{"compound": "alpha-Ga2O3", "system": "W_Ga defect, charge +3, no free-carrier scattering, 1e20 defects/cm³, 300 K, relaxation-time approximation", "method": "HSE06 (partly with r²SCAN force constants) + T-matrix and Boltzmann transport", "remark": "the same calculation in r2SCAN missed its lab check on dopants that give free carriers; the defect's scattering is probably a little low", "cut-off frequency below which phonon modes account for 50% of the lattice heat conduction [THz]": 2.3, "phonon mean free path at 50% cumulative thermal conductivity [nm]": 49}